compound; symmetry; case; theory; remark; conduction band minimum below the vacuum level [eV]; measured
BN (boron nitride); -; two-dimensional structure; LDA; -; 1.69; -
orthorhombic zinc germanium dinitride(100) surface; No. 33; film thickness 8.3 Å; PBE; -; 4.41; -
monoclinic Ga2InAl2P3As2(010) surface; No. 8; film thickness 8.0 Å; HSE06@PBE; -; 3.77; -
rhombohedral ordered Mg0.5Zn0.5O(11-20) surface; No. 160; film thickness 4.8 Å; LDA; -; 3.76; -
KH; Fm-3m; (110) surface, 7.9 Å film; rev-vdW-DF2; -; 1.38; -
monoclinic ordered Sn0.5Si0.5O2(100) surface; No. 5; film thickness 9.9 Å; PBE+D3; -; 6.89; -
WZ indium monophosphide(10-10) surface; -; film thickness 3.6 Å; PBE; -; 3.61; InP (F-43m): electron affinity = 4.4 eV (approximate value)
Ta3N5 (tritantalum pentanitride); -; (001) surface slab, thickness ≈ 10 Å, Sb substituted for the outermost Ta; PBEsol; -; 4.48; -
thortveitite-type magnesium diarsenate(110) surface; -; film thickness 10.2 Å; PBE+D3(BJ); -; 4.47; -
zinc-blende cadmium monosulfide(110) surface; -; film thickness 10.4 Å; PBEsol; -; 4.40; CdS (P63mc): electron affinity = 4.5 eV
tetragonal Mg3H2Cl4(100) surface; No. 139; film thickness 10.9 Å; PBE+D3; -; 3.35; -
TiO2 (titanium(IV) oxide); -; (001) surface slab, with a thickness of about 9 Å; PBE; -; 3.78; -
thortveitite-type cadmium diarsenate(110) surface; -; film thickness 5.6 Å; PBEsol; -; 5.61; -
In2GaSb2As; Cm; (010) surface, 6.7 Å film; PBEsol; -; 4.33; -
monoclinic Ga2AlIn3P3As3(010) surface; No. 8; film thickness 18.3 Å; r2SCAN+D3(BJ); -; 3.99; -
Sn3Ge5S3Se5; Pm; sheet, 1 layer; HSE06@PBE; doubtful; 3.71; -
zinc-blende gallium monophosphide(110) surface; No. 216; film thickness 3.9 Å; PBE; -; 3.70; electron affinity = 3.45 eV (single crystal, (110) face, cleaved surface, approximate preliminary value, photoemission)
BiSbSeTe2; R3m; sheet, 2 layers; PBE+D3(BJ); doubtful; 4.56; -
ordered W0.5Mo0.5S2; -; two-dimensional structure; HSE06; -; 3.84; -
ScAlN2; R3m; (11-20) surface, 6.5 Å film; vdW-DF-cx; -; 2.03; -
chalcopyrite magnesium silicon nitride(110) surface; -; film thickness 6.5 Å; PW91; -; 2.93; -
quartz (silicon(IV) oxide); No. 154; (0001) face, film thickness 9.1 Å; PBEsol; -; 4.66; SiO2 (phase not stated): electron affinity = 0.9 eV
BaNCSCl; P21/m; (010) surface, 6.9 Å film; PBEsol; -; 1.65; -
LiI; Fm-3m; (001) surface, 14.8 Å film; LDA; -; 2.04; LiI (Fm-3m): electron affinity = 1.4 eV